Calculated properties

intermediate in the aqueous cleavage of the Si-O bond of Si(NH2)2(OH)-OSiH3 (a cluster model of silicon oxynitride) by OH⁻, 3 further explicit waters, etchant at 1 mol/L, associative path; at this point: adduct; ωB97M-V/SMD//B3LYP-D4; Si-O Wiberg bond order (bond to the leaving group): 0.48; intrinsic atomic orbital charge on the central Si: 1.78 e; intrinsic atomic orbital charge on the leaving O: -1.02 e
third intermediate in the aqueous cleavage of the Si-O bond of Si(OSiH3)F2-OSiH3 (a cluster model of SiO2) by water (helped by H3PO4), 3 further explicit waters, etchant at 1 mol/L, associative path; at this point: adduct; ωB97M-V/SMD//B3LYP-D4; Si-O Wiberg bond order (bond to the leaving group): 0.42; intrinsic atomic orbital charge on the central Si: 1.97 e; intrinsic atomic orbital charge on the leaving O: -0.87 e
Si(OH)F2-OH(aq), before any attack on the bond shown by the dash; ωB97M-V/SMD//B3LYP-D4; Si-O Wiberg bond order (bond to the leaving group): 0.80; intrinsic atomic orbital charge on the central Si: 2.09 e; intrinsic atomic orbital charge on the leaving O: -0.91 e; HOMO energy: -12.436 eV; LUMO energy (may be a diffuse state): 0.574 eV
the first transition state in the aqueous cleavage of the Si-O bond of Si(OSiH3)(OH)2-OSiH3 (a cluster model of SiO2) by NH3, 3 further explicit waters, etchant at 1 mol/L, associative path; at this point: Si-N forms; ωB97M-V/SMD//B3LYP-D4; Si-O Wiberg bond order (bond to the leaving group): 0.65; intrinsic atomic orbital charge on the central Si: 1.89 e; intrinsic atomic orbital charge on the leaving O: -1.02 e; Si-N Wiberg bond order (forming bond): 0.19
first transition state in the aqueous cleavage of the Si-O bond of SiF3-OSi(OH)3 (a cluster model of SiO2) by acid hydrolysis with H3O⁺, 3 further explicit waters, etchant at 1 mol/L, associative path; at this point: Si-O forms; ωB97M-V/SMD//B3LYP-D4; Si-O Wiberg bond order (bond to the leaving group): 0.73; intrinsic atomic orbital charge on the central Si: 2.09 e; intrinsic atomic orbital charge on the leaving O: -1.02 e; Si-O Wiberg bond order (forming bond): 0.22
the second intermediate in the aqueous cleavage of the Si-O bond of Si(NH2)2(OH)-OSiH3 (a cluster model of silicon oxynitride) by acid hydrolysis with H3O⁺, 3 further explicit waters, etchant at 1 mol/L, associative path; at this point: adduct; ωB97M-V/SMD//B3LYP-D4; Si-O Wiberg bond order (bond to the leaving group): 0.67; intrinsic atomic orbital charge on the central Si: 1.82 e; intrinsic atomic orbital charge on the leaving O: -1.02 e
the first intermediate in the aqueous cleavage of the Si-O bond of Si(OSiH3)2F-OSiH3 (a cluster model of SiO2) by water (helped by NH4⁺), 3 further explicit waters, etchant at 1 mol/L, associative path; at this point: adduct; ωB97M-V/SMD//B3LYP-D4; Si-O Wiberg bond order (bond to the leaving group): 0.70; intrinsic atomic orbital charge on the central Si: 1.91 e; intrinsic atomic orbital charge on the leaving O: -1.02 e
second intermediate in the aqueous cleavage of the Si-O bond of SiF3-OSO2OH (a cluster model of SiO2 in sulfuric acid) by F⁻, 3 further explicit waters, etchant at 1 mol/L, associative path; at this point: adduct; ωB97M-V/SMD//B3LYP-D4; Si-O Wiberg bond order (bond to the leaving group): 0.49; intrinsic atomic orbital charge on the central Si: 1.99 e; intrinsic atomic orbital charge on the leaving O: -0.95 e